According to r²SCAN, Ba2OTe (space group P4/nmm, tetragonal) (-2% biaxial strain in the (001) plane) has a hole conductivity effective mass (directional harmonic mean) of 0.508 m_e, a median energy of optical transitions of 5.963 eV, a strain energy E_s of 9.360 meV/atom and an average in-plane stress (tensile positive) of -2.274 GPa. According to PBEsol, Lu3CuGeS7 (space group P63) (at 5 GPa) has an atomic volume of 18 A^3/atom. According to HSE06, RbMgAs (space group P4/nmm) has a computed direct gap E_g,dir of 1.839 eV, a Voigt–Reuss–Hill shear modulus of 17.66 GPa, a Hill-averaged Young's modulus of 42.85 GPa, an elastic constant C11 of 66.18 GPa, an elastic constant C12 of 8.66 GPa and an elastic constant C13 of 13.76 GPa. At the PBEsol level, TaRuPb2O6 (space group P4/mmm, tetragonal) (at 5 GPa) shows a density of states N(E) averaged over approximately E_F ± 0.2 eV of 0.317 states/eV per atom, a spin polarization near E_F of -32.99 % and a largest on-site spin moment of 0.511 Bohr magnetons. At the r²SCAN level, CsRbReO4 (space group I-4) shows an elastic constant C44 of 0.41 GPa and a VRH Poisson's ratio of 0.444. According to PBEsol, HgCsBr3 (space group Pm-3m, cubic) has a density of states N(E) averaged over approximately E_F ± 0.2 eV of 0.179 states/eV per atom. At the HSE06 level, Sr4SeTe3 (space group Cmmm, orthorhombic) (-2.4% uniaxial strain along [100]) shows a unit-cell edge length a of 9.106 Å, a b lattice parameter of 13.21 Å, a c-axis lattice parameter of 4.713 Å, a density of 4.758 g/cm^3, an average distance from each atom to its closest neighbor of 3.249 Å and a shortest Te nearest-neighbour distance of 3.277 Å. According to r²SCAN, Hf4Se (space group Pm-3m, cubic) has an atomic volume of 23 A^3/atom. At the PBEsol level, Sc5Sb4Se (space group I4/m, tetragonal) shows a density of states N(E) averaged over approximately E_F ± 0.2 eV of 0.278 states/eV per atom, a Voigt–Reuss–Hill shear modulus of 42.36 GPa, a Hill-averaged Young's modulus of 106.9 GPa, an elastic constant C11 of 160.6 GPa, an elastic constant C12 of 42.65 GPa and an elastic constant C13 of 22.22 GPa. At the r²SCAN+rVV10+SOC level, C3H9ClSi (space group P21/m, monoclinic) shows a formation energy of -0.4 eV atom⁻¹. According to r²SCAN, Co2NiO3 (space group P-3m1) (remark: not the ground state; doubtful) has a density of states N(E) averaged over approximately E_F ± 0.2 eV of 0.325 states/eV per atom, a spin polarization near E_F of -100 % and a largest on-site spin moment of 2.529 Bohr magnetons. According to MACE-MPA-0 (machine-learned potential), SnAlSc6 (space group P4/mmm, tetragonal) has an atomic volume of 23 A^3/atom.